Simulation summary

[DFT-HSE06] Sr2Sb2S5 [#29]: calculated least direct gap = 1.83 eV, calculated band gap with spin-orbit coupling = 1.80 eV